Task: estimate the r²SCAN+rVV10 result for Rb8Pt3O8 in C2/m.
Answer: hull distance 79 meV/atom, atomization energy per atom 3.65 eV atom⁻¹, ρ_calc 5.22 g/cm3 and DFT+SOC formation energy -1.135 eV atom⁻¹

Task: estimate the r2SCAN meta-GGA result for monoclinic Rb2Li2ThO4 in No. 12.
Answer: hull distance 17 meV/atom, atomization energy per atom 4.91 eV atom⁻¹, ρ_calc 5.50 g/cm3 and DFT+SOC formation energy -2.477 eV atom⁻¹

Q: What does r²SCAN+U shifted to the HSE06 gap give for tetragonal FeHfTaO6 in No. 102?
A: The long-wavelength refractive index is 2.17, the high-frequency dielectric constant ε∞ is 4.69, the optical constant n at 589 nm is 2.23, the birefringence in the long-wavelength limit is 0.109, the birefringence at 589 nm is 0.115 and the Abbe number Vd is 23.

Q: What does r2SCAN meta-GGA give for Zn2SiF8 in C2/m?
A: The ∂Eg/∂p is 36.2 meV/GPa, the theoretical volume deformation potential of the band gap aV is -3.06 eV, the theoretical logarithmic volume derivative of the minimum direct bandgap is -3.36 eV and the incompressibility K is 84.5 GPa.